DFT results

Within HSE06, fluorite-type lanthanum dihydride (Fm-3m) is found to have a DOS near E_F (about ±0.2 eV) of 0.247 states/eV per atom, a mean Fermi speed of 6.515 10⁵ m/s, a modulus of rigidity (Hill average) of 37.72 GPa, a Young's modulus (Voigt–Reuss–Hill average) of 95.02 GPa, a C11 of 95.53 GPa and a C12 of 51.04 GPa.

V₄C₂AsSe (P-6m2) was studied in GAM, where its DOS near E_F (about ±0.2 eV) equals 0.751 states/eV per atom.